monoclinic HfO2, interstitial In diffusion, triply positive; RPA+ on r²SCAN's orbitals (remark: this method missed its lab check); diffusion barrier in the (-1 0 2) plane 2.52 eV
SiC, Pt migration by the interstitial mechanism, 3C, charge 0; CCSD(T) embedded in RPA+ (remark: this method missed its lab check); migration energy for three-dimensional diffusion 2.37 eV